Compound & Case & Method & Remark & Franck–Condon level for the 0 → +1 charge change, measured up from the VBM of monolayer MoS$_{2}$ [eV] & Relaxation energy after the vertical transition from charge 0 to +1 [eV] & Configuration coordinate displacement ΔQ for the +1/0 transition [amu^½ Å] \\
\hline
O vacancy near the interface of amorphous Al$_{2}$O$_{3}$ on monolayer MoS$_{2}$ & 6.3 Å into the amorphous Al2O3 from interface 2, at a site bonded to 3 Al & HSE06+D3(BJ) & one site in one model; a metastable level; includes a wider rearrangement of the stack; not converged with the cell's size; an unsure charge correction; this method missed its lab check; includes rebonding & 0.15 & 1.84 & 6.6 \\